Computed values

FePt$_{6}$In (P4/mmm) by DFT-r2SCAN -> electronic density of states N(E$_{F}$) with SO coupling 0.73 per eV per atom
Hf$_{2}$Ir$_{3}$Al$_{9}$ (Cmcm) by DFT-r2SCAN -> electronic density of states N(E$_{F}$) with SO coupling 0.11 per eV per atom, cohesive energy with SOC 5.36 eV per atom
PuPdPb (P63/mmc) by DFT-r2SCAN -> electronic density of states N(E$_{F}$) with SO coupling 0.74 per eV per atom
La$_{6}$Sn$_{2}$BiSe$_{3}$ (C2/m) by r2SCAN+rVV10 -> electronic density of states N(E$_{F}$) with SO coupling 0.27 per eV per atom
TiPd$_{4}$Sn (C2/m) by DFT-r2SCAN -> electronic density of states N(E$_{F}$) with SO coupling 0.53 per eV per atom
K3La2PaS6 (C2/m) by r2SCAN+rVV10 -> electronic density of states N(E$_{F}$) with SO coupling 0.56 per eV per atom
TaRhPt$_{2}$ (I4/mmm) by DFT-r2SCAN -> electronic density of states N(E$_{F}$) with SO coupling 0.59 per eV per atom, cohesive energy with SOC 6.48 eV per atom
Yb$_{2}$AmTaO$_{6}$ (P2$_{1}$/c) by DFT-r2SCAN -> electronic density of states N(E$_{F}$) with SO coupling 1.18 per eV per atom
Na2Cr2VTe6 (C2/m) by r2SCAN+rVV10 -> electronic density of states N(E$_{F}$) with SO coupling 0.27 per eV per atom
Y$_{3}$NiSn$_{5}$ (P$\bar{6}$2m) by DFT-r2SCAN -> electronic density of states N(E$_{F}$) with SO coupling 0.63 per eV per atom
Au$_{5}$In$_{2}$Ga$_{2}$ (C2/m) by DFT-r2SCAN -> electronic density of states N(E$_{F}$) with SO coupling 0.36 per eV per atom
SrCuAuSi$_{2}$ (I$\bar{4}$m2) by DFT-r2SCAN -> electronic density of states N(E$_{F}$) with SO coupling 0.30 per eV per atom